Compound; Symmetry; Method; Result
Eu5In2Sb6; Pbam; r2SCAN+rVV10; "absorption of a small sphere in water (400 to 700 nm) 8.2 μm²/μm³; absorption of a small sphere in water (700 to 1350 nm) 3.6 μm²/μm³"
Mn2Fe3; P4/mmm; r2SCAN; states at the Fermi level 0.52 per eV per atom